DFT results

Within hybrid DFT (HSE06), Al at the La position in A-La2O3 (charge +1, spin 1/2, about Cs symmetry, nucleus: La with 7 O at 2.32 to 2.67 Å, 2.67 Å from the atom with the most spin) (remark: the isotropic part lacks core polarization) is found to have a ¹³⁹La Fermi contact hyperfine coupling of 1.77 MHz and a lanthanum-139 axial hyperfine parameter b (with A∥ = a + 2b) of 27.7 MHz.